Calculated properties

CaBiSbO4 (space group Cm)
functional: SevenNet-l3i5 (machine-learned potential)
formation energy per atom: -1.75 eV atom⁻¹

tetragonal RuCuAl4 (space group P4/nbm)
functional: HSE06
remark: doubtful: it includes the strain energy of another functional's geometry
formation energy per atom: -0.36 eV atom⁻¹

orthorhombic Hf2ZrCo (space group Cmc21)
functional: LDA
remark: doubtful: it includes the strain energy of another functional's geometry
formation energy per atom: -0.24 eV atom⁻¹

tetragonal TiRu3Al2 (space group P4/mmm)
functional: PBEsol
formation energy per atom: -0.70 eV atom⁻¹

RuFeSi (space group Cmcm)
functional: PET-OMat-S (machine-learned potential)
formation energy per atom: -0.35 eV atom⁻¹

tetragonal Zr2Ti2VN5 (space group I4mm)
functional: PBEsol
formation energy per atom: -1.69 eV atom⁻¹

monoclinic Cu3SeSCl2 (space group C2)
functional: PBEsol
formation energy per atom: -0.20 eV atom⁻¹

orthorhombic MgFeAlO4 (space group Imma)
functional: optB88-vdW
remark: not the ground state; doubtful: it includes the strain energy of another functional's geometry
formation energy per atom: -2.61 eV atom⁻¹

rhombohedral Ga2PAs (space group R-3m)
functional: PBEsol
formation energy per atom: -0.21 eV atom⁻¹

ilmenite-type SnTiO3 (space group R-3)
functional: optPBE-vdW
formation energy per atom: -2.57 eV atom⁻¹

CoPt4Ni4 (space group I4/mmm)
functional: r2SCAN+rVV10
remark: doubtful: it includes the strain energy of another functional's geometry
formation energy per atom: -0.06 eV atom⁻¹

Ca3MgS4 (space group Cmmm)
functional: MACE-MPA-0 (machine-learned potential)
formation energy per atom: -1.95 eV atom⁻¹